crystal	space group	case	functional	remark	result
Y2Al3InN6	C2/m	-	vdW-DF-C09	-	directional harmonic mean hole mass ⟨1/m_h*⟩⁻¹ 0.470 m_0
SrLi3	Fm-3m	-	DFT (r2SCAN)	-	density of electronic states g(E) within roughly 0.4 eV on either side of the Fermi level 0.698 states/eV per atom
AuCu3-type LaPd3	-	(111) facet, 12.2 Å thick film	DFT (r2SCAN)	-	density of electronic states g(E) within roughly 0.2 eV on either side of the Fermi level 0.319 states/eV per atom
ZrVC2	P4/mmm	(110) surface, 4.4 Å film	DFT (PBEsol)	-	mean nearest-neighbor separation 2.062 angstrom; slab thickness d between the centres of the outermost atoms 2.339 angstrom; shortest interatomic contact 1.927 angstrom
RbAuIBr2	P-1	-	PW91	doubtful: it includes the strain energy of another functional's geometry	mixing energy relative to RbAuI3 and RbAuBr3 in the C2/m structure -2.658 meV atom⁻¹
ordered Ge0.5Si2.5N4	Pm	C incorporated on the N sublattice (site 2 of 8), 6.25% C doping	DFT (PBEsol)	-	a-axis length 7.750 angstrom; lattice parameter b 2.934 angstrom; cell length c 7.767 angstrom; mean distance between the dopant and its 3 nearest neighbours 1.813 angstrom; volume change per atom 1.462 %
ordered KCl0.5Br0.5	R-3m	(10-10) facet, 7.6 Å thick film	DFT-LDA	-	computed bandgap 2.58 eV
BaSi	Cmcm	-	rSCAN	-	DOS(E_F) 0.256 states/eV per atom
W2MoS5Se	Cm	two-dimensional structure, layer number N = 1	PBE+D3(BJ)	doubtful	conduction band minimum below the vacuum level 3.99 eV
Ga3As2Sb	C2	(100) surface, 12.4 Å film	GLLB-SC	-	computed lowest direct band-gap energy E_dir 1.310 eV
CoNi2Si6	Immm	(100) facet, 7.6 Å thick film	vdW-DF-C09	-	vacuum work function 4.91 eV
ScIr3	-	(111)-oriented film, approximately 9 Å thick, with La on the outermost Sc sites	DFT (PBE)	-	vacuum work function 2.70 eV